Crystal, Symmetry, Case, Theory, Result
Sn2CoMnTh(1 0 1), "P4/nmm, tetragonal", -, DFT-r2SCAN, surface energy γ 1.14 J/m^2
MoAl2O6, "P2_1/c, monoclinic", -, DFT-r2SCAN, magnetic moment 0.00 μB/atom
B3C10N3, Cm, -, DFT-HSE06, calculated minimum direct band gap 0.73 eV
pyrite-type CoTe2, -, -, DFT-r2SCAN, maximum atomic magnetic moment μ_max 1.13 Bohr magnetons; net magnetization 0.18 T; magnitude of the spin polarisation of the Fermi-level density of states 86 %; energy by which FM order is favored over the best competing order 119 meV per magnetic atom
Au2Co2O5, "P4_2mc, tetragonal", -, r2SCAN+U, magnetic moment 0.00 μB/atom
ErH2Cl, "P6/mmm, hexagonal", spin-paired calculation, r2SCAN+rVV10, formation energy -1.30 eV/atom
Sc2Ba3N4, "Pnna, orthorhombic", -, DFT-r2SCAN, volume per atom 20.5 A^3/atom
Rh2Os2Cr, "R-3m, rhombohedral", -, DFT-r2SCAN, maximum atomic magnetic moment μ_max 2.86 Bohr magnetons; net magnetization 0.00 T; magnitude of the spin polarisation of the Fermi-level density of states 0.00 %; energy by which FM order is favored over the best competing order -378 meV per magnetic atom